Lu2O2S [P-3m1], temperature: 300, carriers: holes, doping: 19 | r2SCAN | share of polar phonons in the pure crystal's scattering of holes at 300 K 82 % | holes' deformation potential 3.7 eV | electronic permittivity, as AMSET was given it 4.9 | static permittivity, as AMSET was given it 13.7 | polar phonon's effective energy 54 meV | longitudinal modulus, as AMSET was given it 235 GPa